crystal, case, functional, remark, result
amorphous In-Ga-Zn-O (In:Ga:Zn = 1:4:1), "O atom (bonded to 1 In and 2 Ga at 1.85 to 2.10 Å), defect-free quenched configuration #6", HSE06 on r2SCAN geometries, such values missed their lab check; a learned potential made the glass, C_Q(¹⁷O) 6.40 MHz
amorphous indium gallium oxide with an atomic In:Ga ratio of 1:2, "O atom (bonded to 2 In and 1 Ga; 3.12 Å from the defect) at interstitial H (charge -1; as a hydroxyl; nearest metals Ga at 2.3 Å, Ga at 2.5 Å, Ga at 2.5 Å, Ga at 2.6 Å and In at 3.0 Å)", DFT-r2SCAN, "such values missed their lab check; a learned potential made the glass; metals trap two of the electrons, and in HSE06 such forms are almost never as stable as charge +1; includes a lasting rearrangement of the glass", C_Q(¹⁷O) 3.98 MHz; asymmetry ηQ of the quadrupole coupling tensor 0.54
amorphous In-Ga-Zn-O (In:Ga:Zn = 2:3:1), "O atom (bonded to 2 Ga and 1 Zn; 2.62 Å from the defect) at interstitial H (charge -1; as a hydroxyl; nearest metals Ga at 2.6 Å, Ga at 2.6 Å, Ga at 2.8 Å, Ga at 3.4 Å and Zn at 3.4 Å)", HSE06 on r2SCAN geometries, "such values missed their lab check; a learned potential made the glass; it may ionize in a larger cell; metals trap two of the electrons, and in HSE06 such forms are almost never as stable as charge +1", C_Q(¹⁷O) 4.59 MHz
amorphous gallium zinc oxide with an atomic Ga:Zn ratio of 2:1, "O atom (bonded to 2 Ga and 1 Zn; 3.07 Å from the defect) at interstitial H (charge -1; as a hydroxyl; nearest metals Ga at 2.3 Å, Zn at 2.4 Å, Ga at 2.5 Å, Ga at 2.5 Å and Zn at 2.7 Å)", LAK on r2SCAN geometries, such values missed their lab check; a learned potential made the glass; metals trap two of the electrons; includes a lasting rearrangement of the glass, C_Q(¹⁷O) 5.23 MHz